Calculated properties

## Sr2ScSbO6 [P21/c], Co on Sc's site, in the growth that favours it most
r²SCAN with HSE06 band edges results
remark: further charges may be stable
E_form (E_F at midgap): -0.02 eV